PBEsol ΔSCF on r²SCAN geometries predicts that the (Ba_Hf–F_O) defect complex in monoclinic hafnia (charge -1, on the O site with 3 Hf at 2.04 to 2.14 Å, atom: F with 2 Hf at 2.05 to 2.19 Å, 2 O at 2.39 to 2.56 Å and 1 Ba at 2.42 Å, part of the defect) (remark: such values missed their lab check, which had only other elements) has a F 1s core-level binding energy shift relative to substitutional F on the O site in charge state +1 of -0.73 eV.
r²SCAN ΔSCF on r²SCAN+rVV10 geometries predicts that an F atom (in a molecule with no bond to the surface; bonded to Cl; accepting an H bond from O; one of 2 alike) of intact adsorbed ClF3 on Si(100)-(2×1) with every dimer capped by one OH and one H, the OH groups aligned on one side of the row (at a coverage of 0.85/nm²) (remark: not checked against measurements; the surface is metastable, as it has a lower form; at best metastable, as a reacted form is lower; less sure, as electrons probably drifted into a level that the hole pulls down) has a F 1s CLS relative to the F atom bonded to Cl in gas-phase ClF3, d(F–Cl) 1.71 Å of -3.68 eV and a final-state (screening) part of the F 1s shift (relative to F bonded to Cl in gaseous ClF3, F-Cl 1.71 Å) of -2.52 eV.
PBEsol ΔSCF on r²SCAN+rVV10 geometries predicts that an F atom (bonded to Si; the lower in binding energy of 2 such) of intact adsorbed SiF4 on bare β-Si3N4(0001) (coverage 0.67 per nm²) (remark: not checked against measurements; the surface is metastable, as it has a lower form; partly dissociated, with a bond stretched by over 18%; at best metastable, as a reacted form is lower) has an EB(F 1s) − EB(F 1s, F bonded to Si in SiF4 gas) of -1.61 eV.
HSE06 ΔSCF on r²SCAN+rVV10 geometries predicts that an F atom (bonded to Mo, and to La of the surface) of intact adsorbed MoF6 on bare hexagonal La2O3(0001) (coverage 0.83 per nm²) (remark: not checked against measurements; partly dissociated, with a bond stretched by over 18%; at best metastable, as a reacted form is lower; a bond of the surface opens; a little less sure, as it converged slowly) has an EB(F 1s) − EB(F 1s, F bonded to Mo in MoF6 gas) of -3.93 eV.
RPBE ΔSCF on r²SCAN+rVV10 geometries gives an F atom (in F4Ta; bonded to Ta, and to Ti of the surface; one of 2 alike) of reacted TaF5 (split into F4Ta (on Si and Ti) and F (on Ti)) on bare C54-phase TiSi2(001) (at a coverage of 0.64/nm²) (remark: not checked against measurements; the thin slab distorts; the surface is metastable, as it has a lower form; other products may be lower) a ΔEB(F 1s) + Φ(adsorbate-free surface), relative to the average over 5 F bonded to Ta in gaseous TaF5 of -4.08 eV.
r²SCAN ΔSCF on r²SCAN+rVV10 geometries predicts that an F atom (bonded to 2 Zn of the surface) of reacted NF3 (split into NO (with O from the slab, on O) and 3 × F (on Zn)) on hydroxylated (0001) surface of wurtzite ZnO with 5.6 bridging OH groups per nm² (at a coverage of 0.92/nm²) (remark: not checked against measurements; the slab has an unscreened polarization field; other products may be lower) has an EB(F 1s) − EB(F 1s, F bonded to N in NF3 gas) of -8.17 eV, an initial-state contribution to the F 1s core-level shift relative to F bonded to N in gas-phase NF3 of -5.96 eV and a final-state component ΔE_final of the F 1s shift from F bonded to N in NF3 gas of -2.21 eV.
HSE06 ΔSCF on r²SCAN+rVV10 geometries predicts that an F atom (bonded to Mo; F-Mo 1.83 Å; one of 2 alike) of intact adsorbed MoF6 on hydroxylated anatase TiO2(001), with 4.7 terminal OH per nm² (coverage 0.78 per nm²) (remark: not checked against measurements; the real surface's full reconstruction is left out; at best metastable, as a reacted form is lower) has an EB(F 1s) − EB(F 1s, F bonded to Mo in MoF6 gas) of -2.03 eV.
RPBE ΔSCF on r²SCAN+rVV10 geometries gives an F atom (bonded to Ta, and to Ru of the surface; one of 2 alike) of intact adsorbed TaF5 on clean RuAl(110) surface (at a coverage of 1.00/nm²) (remark: not checked against measurements) a ΔEB(F 1s) + Φ(adsorbate-free surface), relative to the average over 5 F bonded to Ta in gaseous TaF5 of -4.00 eV.
PBEsol ΔSCF on r²SCAN+rVV10 geometries gives an F atom (bonded to C, and to Ir of the surface) of intact adsorbed CF3 on Ir(111), with a quarter layer of O in fcc hollows (2×2) (coverage 0.98 per nm²) (remark: not checked against measurements; a bond of the surface opens) a BE(F 1s) + Φ(adsorbate-free surface) − BE(F 1s, F bonded to H in HF gas) of -3.23 eV.
PBEsol ΔSCF on r²SCAN geometries predicts that the (F_O–N_O) defect complex in B1 magnesia (charge 0, atom: F with 6 Mg at 2.14 to 2.28 Å, part of the defect) (remark: such values missed their lab check, which had only other elements) has a F 1s core-level binding energy shift relative to substitutional F on the O site in charge state +1 of -0.54 eV.
PBEsol ΔSCF on r²SCAN+rVV10 geometries gives an F atom (bonded to C; one of 2 alike) of intact adsorbed CF2 on pristine copper (111) substrate (at a coverage of 1.14/nm²) (remark: not checked against measurements) a BE(F 1s) + Φ(adsorbate-free surface) − BE(F 1s, F bonded to C in CF2 gas) of -4.65 eV.
PBEsol ΔSCF on r²SCAN+rVV10 geometries gives an F atom (in F2Si; bonded to Si; one of 2 alike) of the adsorbed product of the step O-H* + O-SiF3* → (O)2SiF2* + HF (earlier: SiF4 binds at O-H and loses F as HF) on amorphous SiO2 with 4.1 OH per nm² (coverage 0.69 per nm²) (remark: not checked against measurements; one small patch, and a learned potential made the glass; the surface is metastable, as it has a lower form; the product may have lower forms) an EB(F 1s) − EB(F 1s, F bonded to Si in SiF4 gas) of -1.31 eV.